transition-state theory on RPBE//r2SCAN+rVV10 run on α-cristobalite SiO2(101) slab with 4.9 single Si–OH groups per square nanometer of surface, reaction O-TaCl4* + H2 → O-TaHCl3* + HCl (co-reactant's ligand exchange; following O-H* + TaCl5 → O-TaCl4* + HCl; the grafted Ta is bonded to one O and one OH of the surface), 1.63 nm² cell (remark: r2SCAN+rVV10 missed its lab check on barriers) finished: log10 of the gas-surface reaction rate per available site (s⁻¹) at a reactant partial pressure of 1 Torr and 100 °C = -11.0, log10 of the gas-surface reaction rate per available site (s⁻¹) at a reactant partial pressure of 1 Torr and 200 °C = -7.7, log10 of the gas-surface reaction rate per available site (s⁻¹) at a reactant partial pressure of 1 Torr and 300 °C = -5.5, log10 of the gas-surface reaction rate per available site (s⁻¹) at a reactant partial pressure of 1 Torr and 400 °C = -4.0
transition-state theory on RPBE//r2SCAN+rVV10 run on H/Ge(110) surface, H-covered everywhere but the reaction site, reaction Si2Cl6(g) → Si2Cl5* + Cl* (dissociative adsorption) at two bonded surface atoms (bare Ge and bare Ge), 1.36 nm² cell (remark: r2SCAN+rVV10 missed its lab check on barriers) finished: log10 of the rate in s⁻¹ per unoccupied site for gas-phase reactant at 1 Torr crossing the barrier at 300 °C = -9.8, log10 of the rate in s⁻¹ per unoccupied site for gas-phase reactant at 1 Torr crossing the barrier at 400 °C = -8.3, log10 of the rate in s⁻¹ per unoccupied site for gas-phase reactant at 1 Torr crossing the barrier at 500 °C = -7.2